Simulation summary

Within PBEsol, polar orthorhombic (Pca21) Hf0.5Zr0.5O2 with uncompensated vacancies on 1.56% of the O sites (stress-free, one quasi-random Hf16Zr16O63 cell) (remark: not checked against measurements) is found to have an a of 5.241 Å, a unit-cell dimension along the b axis of 5.034 Å and a unit-cell parameter c of 5.047 Å.
wurtzite AlN with La on 16.7% of the cation sites ((0001) film at -3% biaxial strain, one quasi-random Al40La8N48 cell) was studied in LDA (remark: not checked against measurements), where its open-circuit LA velocity along c, v<sub>L</sub>^D equals 8.93 km s⁻¹.
A surface Al atom (bonded to 6 Ni and 2 Al, and to Cl of the adsorbate; 0.2 Å above the adsorbate-free surface's top heavy atom; one of 2 alike) beside intact adsorbed AlCl3 on clean NiAl(110) slab (coverage 1.08 per nm²) was studied in RPBE ΔSCF on r2SCAN+rVV10 geometries (remark: its lab check passed, but had no case like this; its calibration, in a metal, may not carry over), where its Al 2p3/2 core-electron binding energy (CEBE) from E<sub>F</sub> on a scale anchored to one measured line equals 72.92 eV.
the gas-phase reaction GeCl3(NHiPr) → GeCl3(NH2) + propene was studied in transition-state theory on ωB97M(2)//PBE0-D3(BJ) (remark: not checked against measurements), where its common logarithm of the unimolecular rate coefficient in the high-pressure limit (s⁻¹), 200 °C equals -18.6, its common logarithm of the unimolecular rate coefficient in the high-pressure limit (s⁻¹), 300 °C equals -13.0 and its common logarithm of the unimolecular rate coefficient in the high-pressure limit (s⁻¹), 400 °C equals -9.0.
Within r2SCAN, Cl<sub>i</sub> in cubic Al1 Sc1 (Pm-3m, No. 221) (most stable site, Cl next to 2 Al and 4 Sc, Cl taken from Cl2 gas) (remark: not checked against measurements) is found to have a heat of solution without zero-point correction of 0.85 eV and a dissolution energy including zero-point vibrational energy of 0.89 eV.
The reaction C3H9Si* + H2 → C3H10Si + H* at a full inhibitor layer of (dimethylamino)trimethylsilane (bound by SiMe3(NMe2) + H* → SiC3H9* + C2H7N; 2.7 per nm²) on native oxide of tungsten, modeled as amorphous WO<sub>3</sub> with 4.1 OH per nm² (1.46 nm² cell) was studied in r2SCAN+rVV10 (remark: this method missed its lab check on layers' densities and losses; one patch of a glass that a learned potential made), where its reaction energy to the adsorbed products, relative to the separated reactants equals 1.17 eV, its ΔE<sub>rxn</sub> (separated reactants → separated products) equals 1.56 eV and its by-product desorption energy equals 0.39 eV.
Within rev-vdW-DF2 on r2SCAN+rVV10 geometries, Zr/1T-PtSe<sub>2</sub> monolayer with one upper-face Se monovacancy (one Zr atom, no substrate) (remark: not checked against measurements; may not be converged; assumes that the spin changes freely; leaving the opening costs more) is found to have an out-of-plane diffusion barrier across the sheet from the top side, from the landing site of 3.17 eV and a penetration barrier from below, relative to the landing site of 0.14 eV.
the gas-phase dissociative electron attachment e⁻ + AlH2(SMe) → AlH(SMe) + H⁻ was studied in ωB97M-V//ωB97X-D3(BJ) (remark: not checked against measurements), where its reaction threshold energy from thermochemistry at 0 K equals 2.87 eV.
The band of the antisymmetric N-H stretch of weakly hydrogen-bonded NH2 bonded to Si (3 modes per cell) at the reacting site before the step N-H* + Hf(NEtMe)4 → N-Hf(NEtMe)3* + HNEtMe on α-cristobalite SiO<sub>2</sub>(101) slab bearing 4.9 NH<sub>2</sub> per square nanometer of surface (1.6 nm² cell) was studied in r2SCAN+rVV10 (remark: such values missed their lab check in r2SCAN+rVV10; one of several forms of this termination), where its min. harmonic freq. in the band equals 3574 cm^-1 and its highest harmonic frequency in the band equals 3609 cm^-1.
Within r2SCAN on HSE06 geometries, C<sub>i</sub> in beta-silicon nitride (charge 0, spin 1, about Cs symmetry, nucleus: C with 1 N at 1.40 Å and 3 Si at 1.86 Å, part of the defect, 1.4 Å from the atom with the most spin) (remark: in a test radical the isotropic part was over 25% off the all-electron value) is found to have a ¹³C Fermi contact term a of -16.0 MHz and a ¹³C anisotropic hyperfine parameter b (A∥ = a + 2b) of -0.80 MHz.
A Si atom (bonded to H and 3 N) of intact adsorbed SiH(NMe2)3 on clean Si(100)-p(2×2) surface with asymmetric dimers (coverage 0.85 per nm²) was studied in r2SCAN on r2SCAN+rVV10 geometries (remark: at best metastable, as a reacted form is lower), where its initial-state Bader charge of Si (no core hole) equals 2.90 e, its net Bader charge of the core-ionized silicon atom, core-hole charge included equals 2.42 e and its adsorbate Bader electron gain in the core-hole state (overstates charge transfer) equals 0.30.
Within r2SCAN+rVV10//rev-vdW-DF2, the orthorhombic rhodium silicide(102) surface (Pnma, No. 62) (outer planes as cut: Rh/Si/RhSi/Si at depths of 0.0/0.6/0.9/1.3 Å, axes: 5.6 × 3.1 × 6.4 Å) (remark: not checked against measurements) is found to have an electron work function of 4.85 eV.
the reaction CH3C(C)CHC(CH3)CH2O* + O* → CH3C(C)CHC(CH3)CHO* + OH* on Ru(10-11) was studied in rev-vdW-DF2 (remark: not checked against measurements), where its reaction energy E<sub>rxn</sub>, non-interacting separate adsorbates equals -0.20 eV.
Within r2SCAN, a-In-Ga-Zn-O (In:Ga:Zn = 4:1:1) containing an H_i defect (charge -1, with H bonded to In at 1.85 Å, In at 2.09 Å, and 2.79 Å from the nearest O) (remark: a learned potential made the glass; this method's wavenumbers just missed their lab check) is found to have a highest-frequency H vibrational mode (harmonic) of 1468 cm^-1 and a H Bader charge of -0.48 e.
Within r2SCAN-D4/SMD//B3LYP-D4, the aqueous cleavage of the Si-O bond of Si(OH)F2-OSi(OH)3 (a cluster model of SiO2) by water (helped by H3PO4) (3 further explicit waters, etchant at 1 mol/L, associative path) (remark: this method missed its lab check) is found to have a complexation free energy at 25 °C (reactant complex minus separated reactants) of -7.3 kJ mol⁻¹, a Gibbs energy of activation Δ‡G for TS1 measured from the isolated reactants (formation of the Si-O bond, 25 °C) of 23.6 kJ mol⁻¹, a Gibbs free energy of the first intermediate (adduct) relative to the separated reactants at 25 °C of 8.3 kJ mol⁻¹, a relative Gibbs energy of TS2 (hydrogen transfer, 25 °C, separated reactants as zero) of 15.4 kJ mol⁻¹, a G<sub>rel</sub> of intermediate 2 (adduct, 25 °C, reference: reactants at infinite separation) of 12.7 kJ mol⁻¹ and a ΔG(INT3, adduct) vs. separated reactants at 25 °C of 36.6 kJ mol⁻¹.
Interstitial C in alpha-quartz GeO2 (P3121) (in the lowest form on its migration path) was studied in PBEsol (remark: a rival form or path lies close; not checked against measurements), where its relaxation volume in charge state 0 equals 18.8 Å^3.
oxygen vacancy defect in an amorphous Al<sub>2</sub>O<sub>3</sub> capacitor with top and bottom Mo(110) electrodes (2.5 Å from the electrode's outer plane at interface 2, at a site bonded to 2 Al + 1 Mo, 8.9×10¹³ per cm²) was studied in r2SCAN (remark: one site in one model), where its change in the electrode's Bader electron count caused by the defect equals 0.37 and its shortest cross-vacancy distance d_Al–Mo equals 2.85 Å.
a cluster of 2 Pt atoms on the bare GaAs(110) surface (lowest form found, including any reaction with the surface) was studied in HSE06+D3(BJ)//r2SCAN+rVV10 (remark: the same calculation in r2SCAN+rVV10 missed its lab check; an atom lies within the surface; it reacts with the surface, and a lower structure may well be missing), where its energy gain per atom on clustering of isolated adatoms (positive if clustering is favourable) equals 0.08 eV and its E<sub>b</sub>/n relative to isolated gas-phase atoms (positive = bound) equals 4.92 eV.
Within scalar-relativistic LDA, an isolated system of one neutral cobalt atom and one neutral gold atom (lowest electronic state found, spin-unrestricted) (remark: unlike r2SCAN's) is found to have a number of unpaired electrons (n<sub>α</sub> − n<sub>β</sub>) at r = 1 Å of 0.00, a number of unpaired electrons (n<sub>α</sub> − n<sub>β</sub>) at r = 1.1 Å of 0.00 and a number of unpaired electrons (n<sub>α</sub> − n<sub>β</sub>) at r = 1.2 Å of 2.
cleavage of hydrogen from surface-bound AlHI<sub>2</sub>, with AlI<sub>2</sub> and H both staying adsorbed, on θ-CuAl<sub>2</sub>(001) terminated by aluminum was studied in harmonic transition-state theory on r2SCAN+rVV10//rev-vdW-DF2 (remark: the same calculation in rev-vdW-DF2 missed its lab check on barriers), where its log10 of the forward rate constant in s⁻¹ at 200 °C equals 6.1, its log10 of the forward rate constant in s⁻¹ at 300 °C equals 7.3, its log10 of the forward rate constant in s⁻¹ at 400 °C equals 8.2, its log₁₀(k_−1/s⁻¹), reverse step, per site with θ = 1 for each reacting adsorbate, T = 300 °C equals 8.6 and its log10 of the probability of reaction per surface impingement from the gas at 300 °C equals 0.0.
Within a collision-limit estimate on r2SCAN-D4//PBE0-D3(BJ), the gas-phase reaction V(SiH3)Cl3 → VCl3 + SiH3 (remark: not checked against measurements) is found to have an upper bound on log10(k∞/s⁻¹) at 200 °C of 1.4, an upper bound on log10(k∞/s⁻¹) at 300 °C of 4.2 and an upper bound on log10(k∞/s⁻¹) at 400 °C of 6.2.
Within r2SCAN, an In atom (neighbours O at 2.10, 2.11, 2.12, 2.14 and 2.18 Å; nearest metal Zn at 2.96 Å; 4.4 Å from the defect) at an O vacancy (charge +1; the missing O was bonded to 1 In and 3 Zn; nearest metals Zn at 1.8 Å, In at 2.0 Å, Zn at 2.5 Å, Zn at 2.8 Å and Zn at 3.7 Å) in amorphous In-Ga-Zn oxide (In:Ga:Zn = 5:1:6) (remark: not checked against measurements; a learned potential made the glass; it may ionize in a larger cell; this method's Ga and In couplings were 30 to 70% too small in two measured radicals; the isotropic part lacks core polarization; this form is never the stable one in HSE06) is found to have an isotropic hyperfine interaction with the indium-115 nucleus of 57.0 MHz, a principal value of A(¹¹⁵In) with the smallest magnitude of 55.5 MHz, a ¹¹⁵In HFCC (intermediate-magnitude principal component) of 56.1 MHz and a largest-magnitude principal value of the ¹¹⁵In hyperfine tensor of 59.2 MHz.
the reaction NH<sub>2</sub>* + O* → NH* + OH* on the Mo(111) surface was studied in rev-vdW-DF2, where its transition-state N–H bond length for the bond being broken equals 1.37 Å, its r(H···O) of the newly forming bond in the transition structure equals 1.22 Å, its imaginary frequency of the transition state (magnitude, rigid slab) equals 1381 cm^-1, its net Bader charge of the adsorbate at the transition state equals -1.60 e and its zero-point energy contribution to the forward activation barrier equals -0.15 eV.
Within r2SCAN, an O atom (bonded to 2 In and 1 Zn; 1.88 Å from the defect) at interstitial H (charge +1; as a hydroxyl; nearest metals In at 2.3 Å, Zn at 2.5 Å, In at 2.6 Å, Zn at 3.0 Å and In at 3.1 Å) in amorphous In-Ga-Zn-O (In:Ga:Zn = 2:1:3) (remark: such values missed their lab check; a learned potential made the glass) is found to have a C_Q (e²qQ/h) of ¹⁷O of 4.06 MHz and an EFG tensor asymmetry of 0.42.